First-principles data

| Crystal | Case | Method | Remark | C_Q(⁷¹Ga) [MHz] | EFG asymmetry parameter η |
|---|---|---|---|---|---|
| a-InGaZnO4 cooled at a rate of 3 × 10¹² K/s | Ga atom (bonded to 4 O; 1.95 Å from the defect) at an O vacancy (charge +2; the missing O was bonded to 2 Ga and 1 Zn; nearest metals Ga at 1.9 Å, Ga at 2.0 Å, Zn at 2.7 Å, Zn at 2.8 Å and Zn at 3.2 Å) | DFT-r2SCAN | such values missed their lab check; a learned potential made the glass | 16.8 | 0.46 |